crystal; system; theory; remark; log10(k_rev/s⁻¹) at 300 °C, per site at unit coverages
the reaction Ti(CH3)Cl2* + AlH3Cl* → TiH(CH3)Cl2* + AlH2Cl* on Al-terminated γ-TiAl(110); -; harmonic transition-state theory on r2SCAN+rVV10//rev-vdW-DF2; "the same calculation in rev-vdW-DF2 missed its lab check on barriers; a bond is so stretched that an adsorbate may be little more than its pieces; no saddle, as the path falls straight to the products; the slab's lower magnetic state isn't used"; 10.8
CH3CH2OH* + F* → CH3CH2O* + HF* on Mo(110); -; harmonic transition-state theory on optB88-vdW//rev-vdW-DF2; the same calculation in rev-vdW-DF2 missed its lab check on barriers; 9.3
the reaction AlH(CH3)2* → AlH(CH3)* + CH3* on Al-terminated θ-CuAl2(001) precovered with 21.9 Cu per nm²; 1.46 nm² cell; harmonic transition-state theory on optB88-vdW//rev-vdW-DF2; "the same calculation in rev-vdW-DF2 missed its lab check on clean surfaces' barriers; the surface itself rearranges; a bond is so stretched that an adsorbate may be little more than its pieces; the layer rearranges into a lower form than its reference; an adsorbed state may be short-lived; the layer has a lower arrangement that the search missed; counts from the reactant's rearranged layer; the top may be too high, as its layer is in a higher form than the reactant's; the layer is metastable"; 13.1
surface step SiH4* + Cl* → SiH3* + HCl* on an Rh(111) slab carrying 6.0 preadsorbed Cl atoms per nm²; 1.01 nm² surface supercell; harmonic transition-state theory on rev-vdW-DF2; "this method missed its lab check on clean surfaces' barriers; a bond is so stretched that an adsorbate may be little more than its pieces; an adsorbed state may be short-lived"; 6.5
reaction cyclo[CH2CH2CHCHCH]* → CpH* + H* on Si-terminated tetragonal MoSi2(112); -; harmonic transition-state theory on RPBE//rev-vdW-DF2; -; 4.2
*Mo(HF)NF2 → *MoNF2 + *HF on β-Mo2N(001) (Mo/N-terminated); -; harmonic transition-state theory on optB88-vdW//rev-vdW-DF2; "the same calculation in rev-vdW-DF2 missed its lab check on barriers; a lower minimum than the products' lies just after the saddle"; 10.9
reaction Ru(EtCp)(dmpd)* + H* → Ru(dmpd)* + EtCpH* on Ru(0001); EtCpH: 1-ethylcyclopentadiene, dmpd: 2,4-dimethylpentadienyl; harmonic transition-state theory on r2SCAN+rVV10//rev-vdW-DF2; "the same calculation in rev-vdW-DF2 missed its lab check on barriers; the path may rise further; only an estimate, as no saddle converged"; -11.7
Si2H6* + F* → SiH3SiH2* + HF* on Si-terminated TaSi2(10-12); -; harmonic transition-state theory on optB88-vdW//rev-vdW-DF2; "the same calculation in rev-vdW-DF2 missed its lab check on barriers; a lower path, on which other bonds change too, may exist; a much lower path may exist"; 4.6